Calculated properties

formula & space group & case & functional & remark & a$_{iso}$(⁹¹Zr) [MHz] \\
\hline
monoclinic ZrO2 & P21/c & Te on O's site, charge -1, spin 1/2, on the O site with 3 Zr at a mean 2.09 Å, about C1 symmetry, nucleus: Zr with 7 O at 2.06 to 2.26 Å, 3.22 Å from the atom with the most spin & DD-PBE0 on HSE06 geometries & hardly checked against measurements for such a metal; much of the isotropic part may be the PAW potential's error; the isotropic part is numerically unsure by about 3 MHz; the orbital term is left out, and may be large; the isotropic part lacks core polarization & 6.55 \\